| Crystal | Space group | Functional | Result |
|---|---|---|---|
| Co4Mn4Al3SiP4N16 | P-4 | r2SCAN meta-GGA | theoretical density 4.57 g cm⁻³; decomposition energy ΔEd (compound minus competing phases) 25 meV atom⁻¹; cohesive energy 5.02 eV/atom; DOS(EF) 0.24 per eV per atom |
| AgZrNS | Pmmn | r2SCAN meta-GGA | theoretical density 5.76 g cm⁻³; decomposition energy ΔEd (compound minus competing phases) 57 meV atom⁻¹; cohesive energy 5.31 eV/atom |
| CuCrTiO₄ | #12 | r²SCAN+U | theoretical density 4.97 g cm⁻³ |
| NiCu₂GeP₄ | #1 | r²SCAN+rVV10 | theoretical density 5.08 g cm⁻³; decomposition energy ΔEd (compound minus competing phases) 55 meV atom⁻¹; DOS(EF) 0.20 per eV per atom |